First-principles data

At the r2SCAN meta-GGA level, an atomically thin sheet of GeSe2 (germanium(IV) selenide) [P-3m1, trigonal] (4 monolayers) (remark: doubtful) shows a work function of 5.80 eV.
At the DFT (PBEsol) level, a neutral Mo-on-W antisite in Mo7W [Im-3m] (32-atom cell) shows a mean radial shift ⟨Δr⟩ of the defect's first neighbours (negative if inward) of -0.003 angstrom and a largest host-atom relaxation distance of 0.003 angstrom.
According to PET-MAD-S 1.6 (machine-learned potential), ordered In0.5Ga0.5Sb0.75P0.25 [R3m, rhombohedral] has a heat of formation of -0.18 eV per atom.
At the DFT (PBEsol) level, a substitutional nitrogen impurity at the carbon site (N_{C}) (next to 2 Mo, 3 Ta and 1 W) in ordered TaW0.5Mo0.5C2 [C2, monoclinic] (on 1 of 12 sublattice sites) shows an electronic density of states near the Fermi level (within about 0.4 eV) of 0.483 states/eV per atom.
At the DFT (PBEsol) level, the (010) face of orthorhombic palladium monosilicide (5.2-Å-thick slab) shows a work function of 4.65 eV.
At the DFT (PBE) level, Fe2P-type Pt2Ge [P-62m] shows an electronic density of states near the Fermi level (within about 0.4 eV) of 0.240 states/eV per atom.
At the MS2 level, Ga5InP3Sb3 [Pm, monoclinic] shows an electron band mass of 0.08 m_e.
At the MACE-MPA-0 (machine-learned potential) level, VZr2HfN4 [Cmmm, orthorhombic] shows a heat of formation of -1.53 eV per atom.
According to DFT (PBE), ordered In0.5Al0.5Sb [Cm, monoclinic] has an electronic density of states near the Fermi level (within about 0.2 eV) of 0.439 states/eV per atom.
According to DFT-LDA, a (110)-oriented slab of CdHf (around 9 Å thick, {100} surface in the parent cubic setting, substitutional Tl on the outermost Cd sites) has an electronic density of states near the Fermi level (within about 0.2 eV) of 0.929 states/eV per atom.
According to DFT (PBE), the (100) face of Na2TeO3 (sodium tellurate(IV)) [Pma2, orthorhombic] (21.2-Å-thick slab) has a surface formation energy of 0.33 J m-2.
At the DFT (PBE) level, Sn5SiGe6 [P31m, trigonal] shows a calculated bandgap of 0.00 eV.